layered hexagonal (held flat) ZnO, stress-free; r2SCAN+rVV10; effective CN of Zn: 4.4; mean bond length at Zn sites: 2.024 Å; effective CN of O: 4.4; mean bond length at O sites: 2.024 Å